PBEsol on r2SCAN geometries predicts that Te substituting for O at the I1 intrinsic stacking fault on (0001) in hexagonal ZnO [#186] (charge state 0) (remark: not checked against measurements) has an E_seg at the site nearest the fault plane, negative for binding of -0.058 eV and an E_seg at the most stable site near the fault, negative for binding of -0.089 eV. PBEsol on r2SCAN geometries gives Ir-site Nb at the energy barrier top for 1/6[11-2] shear on (111) in cubic Ir [#225] (remark: not checked against measurements) an E_seg at the site nearest the fault plane, negative for binding of -0.066 eV and an E_seg at the most stable site near the fault, negative for binding of -0.176 eV. rev-vdW-DF2 gives Ga in place of one Ni atom in the top plane of the Ni-terminated δ-Ni2Si(100) surface (axes b < a < c) (remark: this method missed its lab check on pure metals) a solute segregation energy (zero at the corresponding site 4.4 Å deep, negative where this site is more stable) of -1.69 eV. r²SCAN gives Zn substituting for In at the (110) antiphase boundary in cubic InAs [#216] (with an in-plane translation away from the ideal structure, q = -1) (remark: not checked against measurements) an E_seg at the site nearest the fault plane, negative for binding of 0.106 eV and an E_seg at the most stable site near the fault, negative for binding of -0.016 eV. RPBE on r2SCAN geometries predicts that Be_Ru at the (10-12) CTB in hexagonal Ru [#194] (remark: not checked against measurements; the reference site may not be converged) has a segregation energy E_seg at the fault-plane site with the smaller atomic volume, negative if segregation is favourable of -0.942 eV. r²SCAN gives Mn on Ga's site at the I2 stacking fault on (0001) in GaN [P63mc] (charge -1) (remark: not checked against measurements) a dopant segregation energy at the site closest to the fault plane, taken from the side of the polar fault with the lower dopant energy, negative values meaning segregation is favored of 0.057 eV and a dopant segregation energy at the most favorable site near the fault, taken from the side of the polar fault with the lower dopant energy, negative values meaning segregation is favored of -0.001 eV. r²SCAN predicts that Si_Al at the ISF on the (111) plane in cubic AlAs [#216] (charge state +1) (remark: not checked against measurements) has a dopant segregation energy at the site closest to the fault plane, taken from the side of the polar fault with the lower dopant energy, negative values meaning segregation is favored of 0.038 eV and a dopant segregation energy at the most favorable site near the fault, taken from the side of the polar fault with the lower dopant energy, negative values meaning segregation is favored of 0.007 eV. PBEsol on rescaled r2SCAN geometries (VASP) gives substitutional Te on the Au site at the (111) intrinsic stacking fault in cubic Au [Fm-3m, cubic] (remark: not checked against measurements) an E_seg at the site nearest the fault plane, negative for binding of -0.147 eV. r2SCAN+rVV10 on rescaled rev-vdW-DF2 geometries gives O in place of one Rh atom 0.2 Å below the Al/Rh-terminated RhAl(110) surface (O relaxes off the site) (remark: the same calculation in rev-vdW-DF2 missed its lab check on pure metals; metastable, as the impurity lies lower away from the site; reference state: run without spin, though it may be magnetic) a solute segregation energy (zero at the corresponding site 4.3 Å deep, negative where this site is more stable) of -1.30 eV. r2SCAN+rVV10 on rescaled rev-vdW-DF2 geometries predicts that N in place of one Ta atom 0.6 Å below the N-terminated ε-TaN(10-11) surface (optimized geometry has N off its nominal site) (remark: the same calculation in rev-vdW-DF2 missed its lab check on pure metals; metastable, as the impurity lies over 1 eV lower away from the site; reference state: metastable, as a structure with a displaced host atom lies over 1 eV lower) has a solute segregation energy (zero at the corresponding site 3.7 Å deep, negative where this site is more stable) of -3.91 eV. r2SCAN (VASP) gives sodium interstitial at an intrinsic-type stacking fault with (111) fault plane in cubic SiC [#216] (charge state +1) (remark: not checked against measurements; uncertain by about 0.01 eV from the potential step across the fault) a minimum segregation energy over sites in the planar fault, for the side of the polar fault on which the defect has the lower energy, negative if bound to the fault of -1.330 eV. r²SCAN gives Mo-site Au at the energy barrier top for 1/2[11-1] shear on (112) in cubic Mo [#229] (remark: not checked against measurements) an E_seg at the site nearest the fault plane, negative for binding of -1.145 eV.